PBE+D3(BJ) run on ordered TiSnS₂.₅Te₁.₅ (Pm), (001) in-plane biaxial strain of +2.4% finished: d_max from Ti to its first coordination shell = 2.516 angstrom, out-of-plane strain normal to (001) = -2.295 %
PBE run on hafnium germanate (Cmmm), cell parameters taken from HfSnO₄ finished: lowest ω_opt(Γ) (< 0 if imaginary) = 93.44 cm^-1